{"compound": "HgInSnO4", "space_group": "No. 26", "method": "SCAN", "electronic DOS in a window of about ±0.4 eV centered on the Fermi energy [states/eV per atom]": 0.143}
{"compound": "Nb3WS4Se4", "system": "nanosheet", "method": "PET-OMAD-S (machine-learned potential)", "E_form [eV atom⁻¹]": -0.93}
{"compound": "Ta3W2C5", "space_group": "No. 139", "system": "at 2 GPa", "method": "DFT-PBE", "electronic DOS in a window of about ±0.2 eV centered on the Fermi energy [states/eV per atom]": 0.344}
{"compound": "Ta3NbO10", "space_group": "Pm", "system": "+1.5% biaxial strain in the (100) plane", "method": "PET-OMAD-S (machine-learned potential)", "E_strained − E_unstrained [meV per atom]": 8.266, "mean in-plane stress σ_∥ (positive = tensile) [GPa]": 6.444}